DFT results

Calculations on hcp Ru(10-10) surface with a single N adatom per surface supercell (termination with the outermost layer 0.78 Å above the one beneath it, 92 Å² surface supercell) with DFT-r2SCAN yield an average Ru–N bond length between deposited atoms and the substrate of 1.92 Å.

With DFT-r2SCAN, we obtain for CsCl-type RuSi(110) with one adsorbed N atom per cell (96 Å² surface cell) an average Ru–N bond length between deposited atoms and the substrate of 1.99 Å and an average Si–N bond length between deposited atoms and the substrate of 1.71 Å.